Task: estimate the ωB97M-V/SMD//B3LYP-D4 result for the aqueous cleavage of the Ge-Si bond of Ge(OSiH3)2(SiH3)-SiH3 (a cluster model of SiGe under its native oxide) by OH⁻ (3 further explicit waters, etchant at 1 mol/L, associative path) (remark: this method missed its lab check; rough, as its top isn't a saddle; ωB97M-V's barriers for Ge and SiGe are far above those from measured etch rates).
Answer: activation free energy at 25 °C (largest rise from the reactants or any earlier minimum) 74.1 kJ/mol, log10(k_Eyring/s⁻¹) per bond at 25 °C with 1 mol/L etchant -0.2 and log_10 of the per-bond second-order Eyring rate constant (M⁻¹ s⁻¹) at 25 °C in the dilute limit 0.7

Q: What does ωB97M-V/SMD//B3LYP-D4 give for the aqueous oxidation of the Si-H bond of Si(BH3⁻)(SiH3)(OH)-H (a cluster model of silicon with boron) by HO2⁻ (stepwise oxidative pathway, 1 M etchant, 3 added explicit waters) (remark: this method missed its lab check; continuum solvation is poor at so high a charge)?
A: The activation free energy at 25 °C (largest rise from the reactants or any earlier minimum) is 92.3 kJ/mol, the log10(k_Eyring/s⁻¹) per bond at 25 °C with 1 mol/L etchant is -3.4 and the log_10 of the per-bond second-order Eyring rate constant (M⁻¹ s⁻¹) at 25 °C in the dilute limit is -3.4.

Q: What does ωB97M-V/SMD//B3LYP-D4 give for the aqueous-phase reaction of OH⁻ with SiH2(OH)-SiF3 (Si cluster model) that breaks the Si-Si bond (3 extra explicit H2O, [etchant] = 1 M, direct, adduct-free alternative to the lowest pathway found) (remark: this method missed its lab check)?
A: The activation free energy at 25 °C (largest rise from the reactants or any earlier minimum) is 52.8 kJ/mol.

Q: What does PBE0-D3(BJ)/SMD//B3LYP-D4 give for the aqueous cleavage of the Si-C bond of Si(OSiH3)(OH)2-CH3 (a cluster model of a low-k organosilicate) by HF (3 further explicit waters, etchant at 1 mol/L, associative path) (remark: this method missed its lab check)?
A: The activation free energy at 25 °C (largest rise from the reactants or any earlier minimum) is 161.4 kJ/mol and the log10(k_Eyring/s⁻¹) per bond at 25 °C with 1 mol/L etchant is -15.5.

Task: estimate the ωB97M-V/C-PCM//B3LYP-D4 result for the oxidative reaction of H2O2 with the Si–H bond of Si(GeH3)2(SiH3)–H (a molecular model of SiGe) in aqueous medium (1 M etchant plus 3 more explicit water molecules, one-step oxidation channel, not the lowest channel identified) (remark: this method missed its lab check; probably too high, as this functional overestimates saddles with a long O-O bond).
Answer: activation free energy at 25 °C (largest rise from the reactants or any earlier minimum) 186.7 kJ/mol

Q: What does ωB97M-V/SMD//B3LYP-D4 give for the aqueous cleavage of the Si-C bond of Si(OH)3-CH3 (a cluster model of a low-k organosilicate) by water (3 further explicit waters, in pure water, associative path) (remark: this method missed its lab check)?
A: The activation free energy at 25 °C (largest rise from the reactants or any earlier minimum) is 207.9 kJ/mol and the log10 of the pseudo-first-order Eyring rate constant per bond in s⁻¹ at 25 °C in pure water is -23.6.

Task: estimate the r2SCAN-D4/SMD//B3LYP-D4 result for the aqueous cleavage of the Si-As bond of Si(OH)3-AsH2 (a cluster model of arsenic-doped silicon) by OH⁻ (with 3 extra explicit water molecules and 1 M etchant, via an associative route) (remark: this method missed its lab check).
Answer: activation free energy at 25 °C (largest rise from the reactants or any earlier minimum) 58.3 kJ/mol and log10(k_Eyring/s⁻¹) per bond at 25 °C with 1 mol/L etchant 2.6

Q: What does LC-ωPBE-D3(BJ)/SMD//B3LYP-D4 give for the aqueous GaF2(H2O)-OGa(OH)2(H2O) + HF + H3O⁺ reaction (Ga–O cleavage, Ga2O3 cluster model) (3 more waters included explicitly, 1 mol dm⁻³ etchant with its components already associated, metal first takes up the new ligand) (remark: this method missed its lab check; the metal has fewer neighbors than in many solids, so may react far more easily than its film; the metal may hold too few waters; ωB97M-V's barriers on metals are below measured ones; forms with a further bridge, which can be much lower, were left out)?
A: The activation free energy at 25 °C (largest rise from the reactants or any earlier minimum) is 34.5 kJ/mol and the log₁₀(k_TST/s⁻¹) per bond (25 °C, [preassociated etchant] = 1 M) is 6.8.

Task: estimate the r2SCAN-D4/SMD//B3LYP-D4 result for the oxidation reaction between H2O2(aq) and the germanium-silicon bond of Ge(OSiH3)3-SiH3 (cluster representation of SiGe with its native oxide on top) (stepwise oxidative pathway, 1 M etchant, 3 added explicit waters) (remark: this method missed its lab check; ωB97M-V's barriers for Ge and SiGe are far above those from measured etch rates).
Answer: activation free energy at 25 °C (largest rise from the reactants or any earlier minimum) 63.2 kJ/mol and log10(k_Eyring/s⁻¹) per bond at 25 °C with 1 mol/L etchant 1.7

Task: estimate the r2SCAN-D4/SMD//B3LYP-D4 result for the cleavage of the Si–Ge bond by aqueous H2F3⁻ in the SiH2(GeH3)-GeH3 cluster model of SiGe (with 3 extra explicit water molecules and 1 M etchant, via an associative route) (remark: this method missed its lab check; ωB97M-V's barriers for Ge and SiGe are far above those from measured etch rates).
Answer: activation free energy at 25 °C (largest rise from the reactants or any earlier minimum) 87.9 kJ/mol and log10(k_Eyring/s⁻¹) per bond at 25 °C with 1 mol/L etchant -2.6

Q: What does ωB97M-V/SMD//B3LYP-D4 give for the aqueous-phase attack of the OH⁻ ion that cleaves the Si–N bond of Si(NH2)3-NHSi(OH)3 (a cluster representing silicon nitride) (microsolvated by 3 extra waters, 1 mol/L etchant, associative route, not the most favorable path found) (remark: this method missed its lab check; ωB97M-V's Si-N barriers are far below those from measured etch rates)?
A: The activation free energy at 25 °C (largest rise from the reactants or any earlier minimum) is 56.5 kJ/mol.

Q: What does PBE0-D3(BJ)/SMD//B3LYP-D4 give for Ge–H bond cleavage in the germanium cluster model Ge(GeH3)(OH)2-H by OH⁻ in aqueous solution (microsolvated by 3 extra waters, 1 mol/L etchant, associative route, not the most favorable path found) (remark: this method missed its lab check; ωB97M-V's barriers for Ge and SiGe are far above those from measured etch rates)?
A: The activation free energy at 25 °C (largest rise from the reactants or any earlier minimum) is 98.9 kJ/mol.

Q: What does LC-ωPBE-D3(BJ)/SMD//B3LYP-D4 give for the cleavage of the Si–Cl bond by water, assisted by HF, in the SiH(SiH3)2–Cl cluster model of halogen-etched silicon in aqueous solution (with 3 extra explicit water molecules and 1 M etchant, via an associative route) (remark: this method missed its lab check; rough, as its top isn't a saddle)?
A: The activation free energy at 25 °C (largest rise from the reactants or any earlier minimum) is 36.7 kJ/mol and the log10(k_Eyring/s⁻¹) per bond at 25 °C with 1 mol/L etchant is 6.4.

Q: What does ωB97M-V/C-PCM//B3LYP-D4 give for H3O⁺-promoted acid hydrolysis of the Si–N bond at the Si(NH2)2-NH unit of the silicon nitride model ring Si(NH2)2NH(SiH2NH) in water (with 3 extra explicit water molecules and 1 M etchant, via an associative route) (remark: this method missed its lab check; probably overstates the barrier, as another protonated group would leave first; ωB97M-V's Si-N barriers are far below those from measured etch rates)?
A: The activation free energy at 25 °C (largest rise from the reactants or any earlier minimum) is 21.2 kJ/mol and the log10(k_Eyring/s⁻¹) per bond at 25 °C with 1 mol/L etchant is 9.1.

Q: What does r2SCAN-D4/SMD//B3LYP-D4 give for Si–Si bond oxidation by H2O2 in the presence of HF in water (Si(OH)3-SiH3 cluster model of Si) (3 extra explicit H2O, preassociated etchant at 1 mol/L, multistep oxidation) (remark: this method missed its lab check)?
A: The activation free energy at 25 °C (largest rise from the reactants or any earlier minimum) is 54.5 kJ/mol and the log₁₀(k_TST/s⁻¹) per bond (25 °C, [preassociated etchant] = 1 M) is 3.2.

Task: estimate the r2SCAN-D4/SMD//B3LYP-D4 result for In–Sb bond scission in InCl2(H2O)-SbH2, a molecular model of InSb, via acidic hydrolysis with H3O⁺ in water (explicit solvation by 3 extra waters, 1 molar etchant, hydrolytic mechanism) (remark: this method missed its lab check; the metal has fewer neighbors than in many solids, so may react far more easily than its film; the metal may hold too few waters; ωB97M-V's barriers on metals are below measured ones).
Answer: activation free energy at 25 °C (largest rise from the reactants or any earlier minimum) 101.3 kJ/mol and log10(k_Eyring/s⁻¹) per bond at 25 °C with 1 mol/L etchant -5.0